DFT results

## NbC (P63/mmc)
r2SCAN meta-GGA results
magnetic moment: 0.00 μB/atom

## PtGeO3 (Pnma), spin polarization neglected
r²SCAN+U results
formation energy: -1.13 eV/atom